DFT results

[r2SCAN+rVV10] (101)-oriented Ag2MgSiTe4 surface (space group I-42m), half a layer of Mg termination above Te: perpendicular relaxation of the outermost magnesium atoms away from the slab's central plane = -2.44 angstrom
[DFT (r2SCAN)] (100)-oriented Nb6PdRu surface (space group Pm-3), Nb2Pd termination above Nb: work function Φ = 4.18 eV
[r2SCAN with HSE06 band edges] AsCd2P3Si2 (space group C2), silicon vacancy (V_Si), in the growth that favours it most (remark: further charges may be stable): E_form at the VBM (q = +3) = 1.54 eV, E_form at the VBM (q = +2) = 1.14 eV, E_form at the VBM (q = +1) = 1.65 eV, E_form at the VBM (q = 0) = 2.30 eV, E_form at the VBM (q = -1) = 3.89 eV, E_form at the VBM (q = -2) = 5.29 eV
[DFT (r2SCAN)] (001)-oriented Dy2S5Zr surface (space group Pnma), S termination above 3 S (remark: 4f levels left out): scalar surface stress ½ Tr f (positive if tensile) = 2.3 N/m
[r2SCAN+U] Sr2VO4 (space group Pna21), (100) surface, ending in O over SrO, from the bulk band edges (remark: The ionisation energy lies outside the usual range, so it may be wrong): ionization potential (IP) = 3.33 eV
[r2SCAN+rVV10] (101)-oriented As3Ga2In surface (space group Cc), As termination above InGa2As, from the bulk band edges: EA = 4.46 eV
[DFT (r2SCAN)] (100)-oriented Al4CoMn3 surface (space group P4/mmm), half a layer of Al termination above Mn3Co: perpendicular relaxation of the outermost aluminum atoms away from the slab's central plane = -0.04 angstrom
[DFT (r2SCAN)] TiNbC2 (space group R-3m): formation enthalpy = -0.84 eV per atom